{"formula": "orthorhombic Si₂GeO₆", "sg": "C222, orthorhombic", "xc": "GGA-PBE", "remark": "doubtful", "hole effective mass (harmonic mean over directions) [m_0]": 3.178}
{"formula": "rhombohedral Zn₂PI", "sg": "R3m, rhombohedral", "xc": "PBE+D3(BJ)", "hole effective mass (harmonic mean over directions) [m_0]": 0.231, "VRH shear modulus G [GPa]": 12.84, "aggregate Young's modulus Y (VRH) [GPa]": 34.35, "c11 [GPa]": 96.86, "c12 [GPa]": 37.97}
{"formula": "triclinic LiZnPTe₃Se", "sg": "P1, triclinic", "xc": "GGA-PBEsol", "remark": "doubtful: the cells may differ in a second way, such as a distortion that only some of them made, so their differences needn't come from the stated change", "hole effective mass (harmonic mean over directions) [m_0]": 0.309}
{"formula": "Cs2Rb2WSeO6", "sg": "P3", "xc": "GGA-PBE", "hole effective mass (harmonic mean over directions) [m_0]": 1.030}
{"formula": "tetragonal PbZnO₂", "sg": "P4mm, tetragonal", "case": "nanosheet, number of layers: 3", "xc": "r2SCAN+rVV10", "hole effective mass (harmonic mean over directions) [m_0]": 0.546}
{"formula": "monoclinic Mo₂S₃Se", "sg": "P2₁/m, monoclinic", "case": "nanosheet, number of layers: 2", "xc": "r2SCAN+D3(BJ)", "hole effective mass (harmonic mean over directions) [m_0]": 0.954}
{"formula": "Sn2SSe3", "sg": "Cm", "case": "sheet, 1 layer", "xc": "r2SCAN+D3(BJ)", "hole effective mass (harmonic mean over directions) [m_0]": 0.409}
{"formula": "monoclinic Pt₂GeCO₂", "sg": "Pc, monoclinic", "xc": "GGA-PBEsol", "remark": "doubtful", "hole effective mass (harmonic mean over directions) [m_0]": 0.621}